## Ba₄I₇Cl in Pm
DFT-r2SCAN results
mean electronic dielectric constant ε∞: 3.896
orientationally averaged refractive index in the long-wavelength limit: 1.974

## yttrium nickel bismuth antimonide Y₂Ni₂BiSb in R3m, (112̄0)-oriented surface, 9.1 Å film
DFT-PBE results
IP: 3.5 eV

## intermetallic Li₂AgAl in F4̄3m
PW91 results
electronic DOS in a window of about ±0.4 eV centered on the Fermi energy: 0.342 states/eV per atom

## intermetallic Li₆LaYBi₄ in P2/m, Ge_Bi defect (next to 2 La, 7 Li and 1 Y), 1 in 8
DFT-PBE results
substitution energy E_sub: 0.7 eV

## nickel disilicide (NiSi₂) in Fm3̄m, (111)-oriented surface, 6.2 Å film
rev-vdW-DF2 results
remark: doubtful: it includes the strain energy of another functional's geometry
γ_surf: 1.3 J m-2

## NiH in Fm-3m, (001) surface, 7.4 Å film
DFT-PBEsol results
remark: doubtful: it includes the strain energy of another functional's geometry
γ_surf: 1.6 J m-2

## BiSbSeTe₂ in P1, V_Se× defect (3-fold site), 30-atom cell, from the pure elements
DFT (LDA) results
E_form: 1.6 eV

## SnSiC₂ in P6₃mc, (101̄0)-oriented surface, 5.8 Å film
DFT-PBE results
conduction band minimum below the vacuum level: 4.2 eV

## BaHCl in P4/nmm, (100) surface, 4.3 Å film
HSE06@PBE results
calculated energy band gap: 5.0 eV

## tantalum niobium carbide TaNbC₂ in R3̄m, (112̄0)-oriented surface, 6.3 Å film
DFT-r2SCAN results
γ_surf: 3.4 J m-2

## indium gallium antimonide In₄GaSb₅ in I4̄m2, (100)-oriented surface, 7.0 Å film
DFT-r2SCAN results
γ_surf: 0.5 J m-2

## 4H-ZnS in P63mc, Au substituting for Zn (site 1 of 2), 1 in 16
DFT-PBE results
lattice parameter along the a axis: 3.849 Å
lattice constant c: 12.69 Å
mean dopant-site bond length (CN = 4): 2.474 Å
change in average atomic volume: 0.889 %